We ran phonons at Γ and the response to a field (r2SCAN+rVV10) on Ag2In2Te3S (space group C2) and found that its static permittivity, as AMSET was given it is 11.9 and its polar phonon's effective energy is 20 meV.